tetragonal Ag3SbSe4 in I-42m, electron transport by HSE06 with spin–orbit coupling -> largest ratio of power factor to scattering time at 300 K with a thermopower of at least 100 μV/K in magnitude 1.0 ×10¹⁰ W/(m K² s), largest ratio of power factor to scattering time at 600 K with a thermopower of at least 100 μV/K in magnitude 2.9 ×10¹⁰ W/(m K² s)
cubic BiCoTi in F-43m, electron transport by HSE06 with spin–orbit coupling -> maximum S²σ/τ at 300 K 16 ×10¹⁰ W/(m K² s), maximum S²σ/τ at 600 K 43 ×10¹⁰ W/(m K² s), maximum S²σ/τ at 900 K 71 ×10¹⁰ W/(m K² s)